Q: What does r2SCAN+rVV10 give for a 5-atom Nb cluster on bare monoclinic HfO2(-111) (lowest flat-lying form)?
A: The r_min(Nb-Nb) within the cluster is 2.32 angstrom, the shortest distance to a surface O atom is 2.17 angstrom, the qB(cluster) is 1.32 e, the total Hirshfeld spin moment of the cluster is 0.8 Bohr magnetons and the adhesion energy relative to the free cluster frozen in its supported geometry (positive = bound) is 9.83 eV.

Q: What does HSE06 give for Ba-substituted polar orthorhombic Hf0.25Zr0.75O2 with Ba on 3.12% of cation sites and 1.56% of the O sites vacant to compensate it (fully relaxed, one Zr24Hf7BaO63 special quasirandom structure (SQS), single-domain, x_1 along the long axis and x_3 along P, with P referenced to fluorite) (remark: not checked against measurements)?
A: The stiffness matrix element C44 is 88 GPa, the stiffness matrix element C55 is 77 GPa and the stiffness matrix element C66 is 111 GPa.

Task: estimate the r2SCAN+rVV10//rev-vdW-DF2 result for Mo(PF3)6_ad on the Si termination of tetragonal MoSi2(112) already bearing Mo adatoms at an areal density of 19.4 nm⁻² (surface cell area 1.65 nm²) (remark: the same calculation in rev-vdW-DF2 missed its lab check on clean surfaces; it binds differently on the clean surface).
Answer: ΔE_ads relative to the clean surface (positive = weaker adsorption) -0.56 eV

Q: What does rev-vdW-DF2 give for the band of the Si-O stretch of OH bonded to Si (the lower in wavenumber of 2 such; one mode per cell) on α-quartz SiO2(0001) with a geminal silanol density of 9.7 nm⁻² (cell area 1.4 nm²) (remark: such values missed their lab check in r2SCAN+rVV10; less sure, as it couples to atoms that were held)?
A: The harmonic frequency is 873 cm^-1.

Q: What does rev-vdW-DF2 give for the decomposition of surface-bound CH3CHCH2 to surface-bound CH2CHCH2 and hydrogen adatom on Ir(100)?
A: The transition-state C–H bond length for the bond being broken is 1.44 angstrom, the absolute value of the transition-state imaginary frequency, frozen slab is 812 cm^-1, the net Bader charge of the adsorbate at the transition state is -0.07 e and the ZPE(TS) − ZPE(reactant state) is -0.13 eV.

Task: estimate the PBEsol on HSE06 geometries result for the (Y_Zr + H_i) complex in HfZrO4 (hafnium zirconium oxide) [Pc] (polar orthorhombic phase, Hf and Zr in alternate (001) planes, charge -1, spin 1/2, about C1 symmetry, nucleus: O with 1 H at 1.01 Å, 2 Hf at 2.11 to 2.25 Å and 1 Y at 2.36 Å, 3.32 Å from the atom with the most spin) (remark: this charge is never the stable one).
Answer: ¹⁷O Fermi contact term -76.5 MHz, anisotropic part b of the ¹⁷O hyperfine interaction (A∥ = a_iso + 2b) -10.1 MHz, quadrupolar coupling constant χ of oxygen-17 -5.78 MHz and spin-up minus spin-down electron count in the atom's Voronoi cell 0.064 electrons

Q: What does PBEsol on HSE06 geometries give for the (P_Si + P_Si) complex in zircon-type HfSiO4 (charge -1, spin 1/2, about C1 symmetry, nucleus: O with 1 P at 1.74 Å and 2 Hf at 2.15 to 2.24 Å, 1.74 Å from the atom with the most spin) (remark: this charge is never the stable one)?
A: The ¹⁷O Fermi contact term is -71.9 MHz, the anisotropic part b of the ¹⁷O hyperfine interaction (A∥ = a_iso + 2b) is -9.01 MHz, the quadrupolar coupling constant χ of oxygen-17 is -5.38 MHz and the spin-up minus spin-down electron count in the atom's Voronoi cell is 0.071 electrons.

Task: estimate the TASK result for interstitial N near the interface of amorphous Al2O3 on amorphous InGaZn4O7 (1.7 Å into the amorphous InGaZn4O7 from interface 1, bonded to 1 Al + 2 O at charge +3, bonded to 1 O + 3 Zn at charge -1) (remark: one site in one model; the glass itself may hold the carrier; not converged with the cell's size; its depth differs with its charge; the same calculation in HSE06 missed its lab check).
Answer: +3/+2 CTL referenced to the VBM of amorphous InGaZn4O7 0.60 eV and +2/0 CTL referenced to the VBM of amorphous InGaZn4O7 1.58 eV

Q: What does ωB97M-V/C-PCM//B3LYP-D4 give for the aqueous cleavage of the Y-O bond of YCl2(H2O)-OY(OH)2(H2O) (a cluster model of Y2O3) by HF (3 further explicit waters, etchant at 1 mol/L, a path on which the metal first binds the new group) (remark: this method missed its lab check; includes the metal's uptake of water; the metal may hold too few waters; forms with a further bridge, which can be much lower, were left out)?
A: The Gibbs free energy of the intermediate (bond intact, new non-water ligand on the metal) relative to the separated reactants at 25 °C is -226.0 kJ/mol, the G(TS2) − G(separated reactants) for the Y–O bond-breaking step at 25 °C is -165.1 kJ/mol and the relative free energy of the product complex (PC) at 25 °C, with the sum of the isolated reactants set to zero is -178.7 kJ/mol.

Task: estimate the ωB97M-V/C-PCM//B3LYP-D4 result for the cleavage by aqueous H3PO4 of the Mo–N bond in a MoO2(OH)-NHMoO2OH cluster modeling the oxidized surface of molybdenum nitride (3 extra explicit H2O, [etchant] = 1 M, incoming ligand coordinates to the metal first) (remark: this method missed its lab check; no saddle was found, so a constrained structure stands in for it; includes the metal's uptake of water; the metal may hold too few waters; forms with a further bridge, which can be much lower, were left out).
Answer: ΔG(TS3, Mo–N cleavage) vs. separated reactants at 25 °C -35.9 kJ/mol

Task: estimate the harmonic transition-state theory on rev-vdW-DF2 result for the reaction Rh(EtCp)(cod)* → Rh(cyclo[C(CHCH3)CHCHCHCH])(cod)* + H* on Rh(211) precovered with 11.2 H per nm² (1.78 nm² cell, cod: 1,5-cyclooctadiene) (remark: this method missed its lab check on clean surfaces' barriers; an adsorbate's ring lies on the surface, and has nearly left its metal; may be too fast, as any rise to the separated fragments isn't counted).
Answer: log10 of the forward rate constant in s⁻¹ at 200 °C 6.7, log10 of the forward rate constant in s⁻¹ at 300 °C 7.8 and log10 of the forward rate constant in s⁻¹ at 400 °C 8.5

Q: What does rev-vdW-DF2 give for the reaction Si2H6* → SiH3SiH2* + H* on Si-terminated PtSi(011) (axes b < a < c) precovered with 15.8 Si per nm² (1.58 nm² cell) (remark: the search may have missed a lower arrangement of the layer)?
A: The transition-state Si–H bond length for the bond being broken is 1.68 angstrom, the absolute value of the transition-state imaginary frequency, frozen slab is 212 cm^-1, the net Bader charge of the adsorbate at the transition state is -0.24 e and the ZPE(TS) − ZPE(reactant state) is -0.05 eV.